Simulation summary

When Sc₂GaN₃ (space group I4/mmm, #139) is calculated with SevenNet-l3i5+D3(BJ) (machine-learned potential), the formation energy is -1.5 eV per atom.